Formula	Symmetry	Theory	Remark	Calculated VBM–CBM gap [eV]
TaRu₅	No. 189	DFT-r2SCAN	-	0.0
Ba₃MgIr₂O₉	No. 194	DFT-r2SCAN	-	0.0
La₂CdO₄	No. 12	DFT-HSE06	-	3.8
Li₄Cu₃Mn₃Sn₂O₁₆	No. 12	DFT-r2SCAN	-	0.0
Pd₃Sb₂S₂	No. 12	DFT-r2SCAN	-	0.0
Ti3Sn7O20	Cmmm	DD-r2SCANH with spin-orbit coupling	-	4.0
Hf₂MoC₃	No. 164	DFT (LDA)	-	0.0
MoTeSe	Pnma	DD-RSH-CAM with spin-orbit coupling	-	1.2
LuAg₄	No. 87	DFT-r2SCAN	-	0.0
Pr₃Si₂O₇Cl₃	No. 4	r2SCAN+rVV10	4f levels left out	5.4
Y₇AlNb₈O₃₂	No. 1	r2SCANh	-	4.9
RbGaSe₃	No. 14	r2SCAN+rVV10	-	1.9